With PBEsol, we obtain for In2NbHf5 (100) (I4/mmm) (film thickness 10.8 Å) an electron work function of 4.1 eV.
With PBEsol, we obtain for Ge substituting for In (site 2 of 4) in HgIn4P4S (R3m) (1 in 16) a substitutional energy of 0.9 eV.
With HSE06+D3(BJ), we obtain for a freestanding sheet of MoTaS4 (Pc) (2-layer stack) a density of electronic states g(E) within roughly 0.2 eV on either side of the Fermi level of 0.338 states/eV per atom.
With rSCAN, we obtain for a freestanding sheet of SiSe2 (P-4m2) (3-layer stack) an ionization potential of 5.1 eV.